First-principles data

Within r2SCAN meta-GGA, a freestanding nanowire (growth direction [100], diameter 0.56 nm) of AlMo₃ in Pm3̄n (8 atoms per unit cell, composition Al₂Mo₆, competing magnetic state with local moments up to 0.44 μ_B summing to 1.02 μ_B) is found to have an energy difference E − ENM per 8-atom cell of 0.049 eV.